Compound; System; Theory; Remark; Result
reaction Ru(Me-amd)* → Ru* + Me-amd* on Ru(0001); Me-amd: N,N'-dimethylacetamidinate; RPBE//rev-vdW-DF2; -; forward activation barrier from the adsorbed reactant 0.22 eV
CHCHCCHCH* dissociation to CHCHCCHC* + H* at the (111) surface of nickel; -; RPBE//rev-vdW-DF2; -; forward activation barrier from the adsorbed reactant 0.80 eV
SiCH₂CHCH₂_ad → CH₂CHCH₂_ad + Si_ad on Si-terminated NiSi₂ (111); -; optB88-vdW//rev-vdW-DF2; the same calculation in rev-vdW-DF2 missed its lab check; forward activation barrier from the adsorbed reactant 0.80 eV
the reaction AlH3I* → AlH2I* + H* on Al-terminated θ-CuAl2(001); -; rev-vdW-DF2; this method missed its lab check; forward activation barrier from the adsorbed reactant 0.65 eV
SiF₂CH₃* dissociation to SiFCH₃* + F* at the (110) surface of molybdenum; -; RPBE//rev-vdW-DF2; -; forward activation barrier from the adsorbed reactant 0.63 eV
bond-breaking step ZnCl₂* → ZnCl* + Cl* on zinc-precovered rhodium (111), 11.9 Zn nm⁻²; slab area 1.01 × 10⁻¹⁴ cm² per cell; rev-vdW-DF2; "this method missed its lab check on clean surfaces' barriers; the surface itself rearranges; an adsorbed state may be short-lived"; forward activation barrier from the adsorbed reactant 0.01 eV
the reaction Ti(cyclo[CCHCHCHCH])(Cp)* → Ti(Cp)* + cyclo[CCHCHCHCH]* on Al-terminated Al3Ti(110); -; optB88-vdW//rev-vdW-DF2; the same calculation in rev-vdW-DF2 missed its lab check; forward activation barrier from the adsorbed reactant 0.54 eV
surface decomposition of SiClI₂* to SiI₂* + Cl* on the Si termination of Mo₃Si(110); -; rev-vdW-DF2; this method missed its lab check; forward activation barrier from the adsorbed reactant 0.63 eV
formation of Ta(HI)(NH)* from Ta(NH₂)I* on the N-terminated (101̄1) facet of ε-phase TaN; -; RPBE//rev-vdW-DF2; -; forward activation barrier from the adsorbed reactant 2.51 eV
the reaction CoH(PF2)* → Co(PF2)* + H* on Al/Co-terminated CoAl(110); -; r²SCAN+rVV10//rev-vdW-DF2; "the same calculation in rev-vdW-DF2 missed its lab check; the energy of spin polarization is rev-vdW-DF2's; may be too high, as its change with spin is borrowed; the slab's lower magnetic state isn't used"; forward activation barrier from the adsorbed reactant 0.10 eV
reaction Al(EtCp)Cl* → Al(EtCp)* + Cl* on Al/Ni-terminated NiAl(110); -; RPBE//rev-vdW-DF2; -; forward activation barrier from the adsorbed reactant 0.12 eV
the reaction TiCpCl3* → TiCpCl2* + Cl* on Si-terminated TiSi(210) (axes b < c < a); -; rev-vdW-DF2; this method missed its lab check; "forward activation barrier from the adsorbed reactant 0.13 eV; ETS relative to the gas-phase reactant -1.95 eV"
Cl transfer from adsorbed SiCl₂N(CH₃)₂ to the Si/Ti-terminated C54-TiSi₂(131) surface (unit cell with a < b < c) to give SiClN(CH₃)₂* and Cl*; -; rev-vdW-DF2; "this method missed its lab check; a reactant or product has no intact minimum"; forward activation barrier from the adsorbed reactant 0.02 eV
the reaction SiClF3* → SiF3* + Cl* on Si-terminated IrSi(011) (axes b < a < c); -; RPBE//rev-vdW-DF2; the reactant is unbound in this method, so this means little; forward activation barrier from the adsorbed reactant 0.89 eV
the reaction CoCp(CO)* → Co(Cp)* + CO* on Si-terminated CoSi2(111); -; RPBE//rev-vdW-DF2; -; forward activation barrier from the adsorbed reactant 0.40 eV
MoO(NH₃)* decomposition to Mo(NH₃)* + O* over Mo/N-terminated β-Mo₂N(001); -; r²SCAN+rVV10//rev-vdW-DF2; the same calculation in rev-vdW-DF2 missed its lab check; forward activation barrier from the adsorbed reactant 1.23 eV
the reaction RuCl2(CO)2* → RuCl2(CO)* + CO* on Ru/Si-terminated CsCl-type RuSi(110); -; optB88-vdW//rev-vdW-DF2; "the same calculation in rev-vdW-DF2 missed its lab check; further bonds break past the saddle"; forward activation barrier from the adsorbed reactant 0.72 eV
surface reaction SiHCl₂* → SiCl₂* + H* on the Ni-terminated δ-Ni₂Si(100) surface (axes b < a < c); -; optB88-vdW//rev-vdW-DF2; the same calculation in rev-vdW-DF2 missed its lab check; forward activation barrier from the adsorbed reactant 0.27 eV
reaction CH2N* → CH2* + N* on Si-terminated ZrSi2(021) (axes c < a < b); -; RPBE//rev-vdW-DF2; -; forward activation barrier from the adsorbed reactant 0.81 eV
breakdown of CoO(CH₂CHCH₂) already adsorbed on cobalt (0001) into CoO* and CH₂CHCH₂*; -; optB88-vdW//rev-vdW-DF2; the same calculation in rev-vdW-DF2 missed its lab check; forward activation barrier from the adsorbed reactant 0.79 eV
breakdown of Ir(CH₂CHCH₂)(CO)₂ already adsorbed on iridium (111) into Ir(CH₂CHCH₂)(CO)* and CO*; -; r²SCAN+rVV10//rev-vdW-DF2; the same calculation in rev-vdW-DF2 missed its lab check; forward activation barrier from the adsorbed reactant 0.27 eV
reaction Al(dmap)(CH3)2* → Al(dmap)(CH3)* + CH3* on Cu(111); dmap: 1-dimethylamino-2-propoxide; rev-vdW-DF2; this method missed its lab check; "forward activation barrier from the adsorbed reactant 0.52 eV; ETS relative to the gas-phase reactant -0.43 eV"
elementary step SiCl₂SiCl₃* + * → SiCl₃* + SiCl₂* on tetragonal MoSi₂(112) with Si termination; -; rev-vdW-DF2; "this method missed its lab check; only an estimate, as no saddle converged"; forward activation barrier from the adsorbed reactant 0.56 eV
the reaction NH3* → NH2* + H* on Al/Ir-terminated IrAl(110); -; optB88-vdW//rev-vdW-DF2; the same calculation in rev-vdW-DF2 missed its lab check; "forward activation barrier from the adsorbed reactant 0.99 eV; ETS relative to the gas-phase reactant 0.10 eV"
surface decomposition of MoOCl* to MoCl* + O* on the Si termination of Mo₅Si₃(110); -; RPBE//rev-vdW-DF2; "the saddle has no imaginary mode on a rigid slab; the top lies below the separated reactants or products"; forward activation barrier from the adsorbed reactant -0.11 eV
reaction Rh(CH3CH(CH2)CH3)Cl2* → Rh(CH3C(CH2)CH3)Cl2* + H* on Al/Rh-terminated RhAl(110); -; rev-vdW-DF2; "this method missed its lab check; the saddle is mainly another motion than the bond's breaking; further bonds break past the saddle"; forward activation barrier from the adsorbed reactant 0.27 eV
decomposition of *CH₂NH to *CH₂ and *NH over ScSi(010) terminated by both Sc and Si (lattice constants c < a < b); -; RPBE//rev-vdW-DF2; the program warned about an electronic state; "forward activation barrier from the adsorbed reactant 1.69 eV; ETS relative to the gas-phase reactant 0.55 eV"
reaction cyclo[C(CH2CH3)CH2CH2CHCH]* → EtCpH* + H* on Ni/Si-terminated NiSi(010) (axes b < a < c); EtCpH: 1-ethylcyclopentadiene; rev-vdW-DF2; this method missed its lab check; forward activation barrier from the adsorbed reactant 0.43 eV
the reaction CH3N* → CH2N* + H* on N/Ti-terminated TiN(100); -; rev-vdW-DF2; this method missed its lab check; forward activation barrier from the adsorbed reactant 1.01 eV
reaction AlH(N(CH3)2)* → Al(N(CH3)2)* + H* on Al-terminated Al3Ta(110); -; r²SCAN+rVV10//rev-vdW-DF2; "the same calculation in rev-vdW-DF2 missed its lab check; the top lies below the separated reactants or products"; forward activation barrier from the adsorbed reactant 0.83 eV